Calculated properties

When a Ta(Mo) center in Ti2WMoC3 (No. 1) (1/4 substitution) is calculated with DFT (r2SCAN), the energy of substitution is -0.8 eV.
We ran hybrid DFT (HSE06) on the (100) Mg5In2Ga surface (No. 139) (4.5 Å thick film) and found that its electronic DOS in a window of about ±0.2 eV centered on the Fermi energy is 0.370 states/eV per atom.
We ran PET-MAD-S 1.6 (machine-learned potential) on Sc5SiSe4 (I4/m) and found that its K_0 is 79 GPa.
We ran DFT (r2SCAN) on Co2In3 (No. 164) (remark: doubtful: two programs disagree under PBEsol) and found that its spin polarisation of the electronic states near the Fermi level is -56.19 %.
We ran hybrid DFT (HSE06) on LaPdMnGe2 (No. 119) and found that its calculated VBM–CBM gap is 0.0 eV.
We ran r2SCAN+SOC on Mg4ZnIn5 (P-1) and found that its electronic DOS in a window of about ±0.4 eV centered on the Fermi energy is 0.360 states/eV per atom.
When Zn substituting for Al in ScIn2AlN4 (P2/m) (1 in 4) is calculated with DFT (PBEsol) (remark: doubtful: the moment doesn't fit the electron count, so bands are partly filled on this k-mesh), the calculated largest eigenvalue gap in the neighborhood of the Fermi level is 1.060 eV and the calculated HOMO-LUMO gap is 0.000 eV.
We ran PET-OMat-S (machine-learned potential) on TiMoC (No. 160) (remark: without LO-TO splitting) and found that its maximum zone-center phonon frequency (no LO-TO splitting) is 656 cm-1.